Computed values

HSE06 predicts that the P_Si–C_O pair in alpha-quartz silica in P3₂21 (charge 0, spin 1/2, about C1 symmetry, nucleus: Si with 3 O at 1.62 to 1.63 Å and 1 C at 1.77 Å, 1.77 Å from the atom with the most spin) (remark: the isotropic part lacks core polarization) has an isotropic ²⁹Si hyperfine coupling a of 46.5 MHz and an axial ²⁹Si hyperfine coupling b (A∥ = a + 2b) of -2.12 MHz.

DD-PBE0 on HSE06 geometries gives the Fᵢ–Zn_Si pair in silicon (charge 0, spin 1/2, about Cs symmetry, nucleus: Si with 4 Si at 2.35 to 2.36 Å, 3.68 Å from the atom with the most spin) (remark: the isotropic part lacks core polarization) an isotropic ²⁹Si hyperfine coupling a of -19.9 MHz and an axial ²⁹Si hyperfine coupling b (A∥ = a + 2b) of -5.70 MHz.

PBEsol on HSE06 geometries predicts that the Oᵢ–Oᵢ pair in 4H-silicon carbide in P6₃mc (4H polytype, charge -1, spin 1/2, about C1 symmetry, nucleus: Si with 1 O at 1.81 Å and 4 C at 1.90 to 2.00 Å, 2.0 Å from the atom with the most spin) (remark: this charge is never the stable one; the isotropic part lacks core polarization) has an isotropic ²⁹Si hyperfine coupling a of 3.18 MHz and an axial ²⁹Si hyperfine coupling b (A∥ = a + 2b) of -2.22 MHz.

r2SCAN on HSE06 geometries predicts that a Cᵢ center in beta-silicon nitride (charge +3, spin 1/2, about Cs symmetry, nucleus: Si with 4 N at 1.70 to 1.86 Å, 2.83 Å from the atom with the most spin, mean of 2 alike) (remark: the isotropic part lacks core polarization) has an isotropic ²⁹Si hyperfine coupling a of -29.7 MHz and an axial ²⁹Si hyperfine coupling b (A∥ = a + 2b) of -2.44 MHz.